Simulation summary

When Al6NPAs4 (Pm) is calculated with MACE-MPA-0 (machine-learned potential) (remark: without LO-TO splitting), the highest Γ-point phonon frequency is 591 1/cm.

We ran HSE on Au4Ge (I4/m, no. 87) (remark: without LO-TO splitting) and found that its highest Γ-point phonon frequency is 124 1/cm.

When Ag2Cu2TiS4 (I-42m) is calculated with PET-OMat-S (machine-learned potential) (remark: without LO-TO splitting), the highest Γ-point phonon frequency is 401 1/cm.

We ran SevenNet-0 (machine-learned potential) on NaAlSSe (R3m, no. 160) (remark: without LO-TO splitting) and found that its highest Γ-point phonon frequency is 377 1/cm.

When BiAlF6 (R-3) is calculated with SevenNet-0 (machine-learned potential) (remark: without LO-TO splitting), the highest Γ-point phonon frequency is 559 1/cm.

We ran r2SCAN+D3(BJ) on C8H12O4 (P-1, no. 2) (remark: without LO-TO splitting) and found that its highest Γ-point phonon frequency is 3633 1/cm.

We ran PET-MAD-S 1.6 (machine-learned potential) on Ru6Al5Ge (Cmmm, no. 65) (remark: without LO-TO splitting) and found that its highest Γ-point phonon frequency is 365 1/cm.

We ran GGA-PBEsol on Na2PbSiSe4 (I-42m, no. 121) (remark: without LO-TO splitting) and found that its highest Γ-point phonon frequency is 396 1/cm.